SnPt$_3$S$_8$ (C2/m), +2.4% biaxial (100) strain at constant perpendicular cell length
functional: r2SCAN+rVV10
total energy per atom referenced to zero strain: 16.02 meV atom⁻¹
mean in-plane normal stress in the tension-positive convention: 5.214 GPa